Calculated properties

| Compound | Space group | System | Functional | Remark | Result |
|---|---|---|---|---|---|
| Li3Nb2VCo3Al3 | Imm2, orthorhombic | - | PET-OMat-S+D3(BJ) (machine-learned potential) | - | Voigt–Reuss–Hill shear modulus 98.17 GPa; E_Hill 241.8 GPa; Γ-point frequency of the computational cell's topmost phonon branch 547.6 1/cm; alloy formation enthalpy from the F-43m parent compounds LiNbCoAl and LiVCoAl 7.649 meV atom⁻¹; Poisson's ratio (Voigt–Reuss–Hill average) 0.232; speed of sound (longitudinal, polycrystalline) 6.975 km/s |
| Sc2ZrAlC | P4/mmm, tetragonal | - | r2SCAN+SOC | - | formation energy per atom -0.72 eV per atom |
| Cu2GeS2Te | Imm2 | -1% uniaxial strain along [010] | HSE06 | - | computed Eg 1.10 eV |
| 3R-tungsten disulfide | R3m, rhombohedral | applied [11-20]–[0001] shear of +6.75% | MACE-MPA-0+D3(BJ) (machine-learned potential) | - | lowest Γ-point phonon frequency excluding acoustic modes (imaginary reported as negative) 274.4 1/cm |
| Na2YAuI5Br | P1, triclinic | - | r2SCAN+D3(BJ)-ATM | - | formation energy per atom -1.49 eV per atom |
| TaNb3AsBi3 | Pmm2, orthorhombic | - | PBEsol | - | formation energy per atom 0.10 eV per atom |
| W5Cu | Cmmm, orthorhombic | - | PET-OMat-S (machine-learned potential) | - | bulk elastic modulus 253 GPa |
| Ru2CuAl | Pmmm, orthorhombic | - | TM | - | volume 12.9 Å³ per atom |
| Mg2La3In | P4/mmm, tetragonal | - | PBEsol | without LO-TO splitting | maximum zone-center phonon frequency (no LO-TO splitting) 198 1/cm |
| RaAuSeF | P4/nmm, tetragonal | - | PET-MAD-S 1.6 (machine-learned potential) | - | volume 24.3 Å³ per atom |
| AlBAs2 | R3m, rhombohedral | - | r2SCAN | - | cell length a 3.695 Å; lattice constant c 36.96 Å; density 4.277 g/cm^3; mean nearest-neighbour distance 2.197 Å; shortest Al nearest-neighbour distance 2.351 Å; largest Al–ligand distance in the first coordination shell 2.464 Å |
| AgCr2BiBr8 | I422, tetragonal | - | EV93 | not the ground state | magnetic moment per atom 0.67 μB per atom |